[ωB97X-D3(BJ)] transition state of the gas-phase protolysis Ru(Me-amd)2(CO)2 + CH3CH(CH3)OH → Ru(CH3CH(CH3)O)(Me-amd)(CO)2 + HMe-amd, singlet path; HMe-amd: N,N'-dimethylacetamidine, Me-amd: N,N'-dimethylacetamidinate: Ru-N distance (breaking bond) = 2.07 Å, Ru-N Mayer bond order (breaking bond) = 0.72, H-O distance (breaking bond) = 1.00 Å, H-O Mayer bond order (breaking bond) = 0.89, Ru-O distance (forming bond) = 2.83 Å, Ru-O Mayer bond order (forming bond) = 0.13
[ωB97X-D3(BJ)] reactant complex of the gas-phase protolysis Ru(Me-amd)2(CO)2 + HCOOH → Ru(Me-amd)(HCOO)(CO)2 + HMe-amd, singlet; HMe-amd: N,N'-dimethylacetamidine, Me-amd: N,N'-dimethylacetamidinate: Ru-N distance (bond that the reaction breaks) = 2.09 Å, Ru-N Mayer bond order (bond that the reaction breaks) = 0.92, H-O distance (bond that the reaction breaks) = 1.02 Å, H-O Mayer bond order (bond that the reaction breaks) = 0.88, Ru-O distance (bond that the reaction forms) = 3.84 Å, Ru-O Mayer bond order (bond that the reaction forms) = 0.00